(111)-oriented ZnRhRuTa surface (space group F-43m, cubic), Rh-terminated, with Ta beneath by r2SCAN meta-GGA -> E_vac − E_F 4.60 eV
PtIn6Ge2O9 (space group Fm-3m), In on Pt's site by r²SCAN with HSE06 band edges -> number of singly occupied orbitals in the +3 charge state 0.00, number of singly occupied orbitals in the +2 charge state 1, number of singly occupied orbitals in the +1 charge state 2, number of singly occupied orbitals in the 0 charge state 1, number of singly occupied orbitals in the -1 charge state 0.00